DFT results

* trigonal Hf3S5Te in P3m1, trigonal, Bi-for-Te substitution, 1-in-4 replacement: MACE-MPA-0 (machine-learned potential) (remark: doubtful: it includes the strain energy of another functional's geometry) ΔE_sub 1.07 eV
* pseudobrookite-type MgTi2O5, Ta-for-Ti substitution, 1-in-12 replacement: optPBE-vdW (remark: doubtful: it includes the strain energy of another functional's geometry) ΔE_sub 1.01 eV